{"formula": "TiCrN2", "sg": "P4/mmm, #123", "xc": "HSE06", "remark": "doubtful: the cell and its end members may not have kept one structure", "ΔH_mix relative to TiN (Fm-3m) and CrN (Fm-3m) [meV per atom]": -9.298}
{"formula": "TiCr3N4", "sg": "Pm-3m", "xc": "HSE06", "remark": "not the ground state; doubtful: the cell and its end members may not have kept one structure", "ΔH_mix relative to TiN (Fm-3m) and CrN (Fm-3m) [meV per atom]": -23.21}